Simulation summary

Ba1 Rh1 Zn1 (P-6m2) / r²SCAN / formation energy: -0.3 eV atom⁻¹
AuInS2 (Ibam) / r2SCAN+rVV10 / formation energy: -0.5 eV atom⁻¹
Ba1 Ca1 Ga2 Si2 (P6_3/mmc) / r²SCAN / formation energy: -0.5 eV atom⁻¹
La13Ga2 (P-1) / r²SCAN / formation energy: -0.2 eV atom⁻¹
C12H28N12O2 (P-1) / r2SCAN+rVV10 / formation energy: -0.1 eV atom⁻¹
Ca5MgBr12 (C2/m) / r2SCAN+rVV10 / formation energy: -2.2 eV atom⁻¹
Y3CuZn2 (P4/mmm) / r²SCAN / formation energy: -0.3 eV atom⁻¹
CrAl14 (P42/mnm) / r²SCAN / formation energy: 0.0 eV atom⁻¹